Compound & System & Functional & Remark & Standard Gibbs energy change (ΔG°, 25 °C) [kJ/mol] \\
\hline
aqueous conversion of [Ta(HPO4)(H2PO4)(OH)3]⁻ (distorted octahedral, singlet, ligand bound by 3 phosphoryl O, protonated at phosphoryl O ×3) to [Ta(HPO4)(H2PO4)(OH)3(H2O)]⁻ (pentagonal bipyramidal, singlet, ligand bound by 3 phosphoryl O, protonated at phosphoryl O ×3) & balanced by liquid water; ligand, in any protonation state: phosphate & ωB97M-V/SMD//B3LYP-D4 with no outer waters & not checked against measurements & 18.9 \\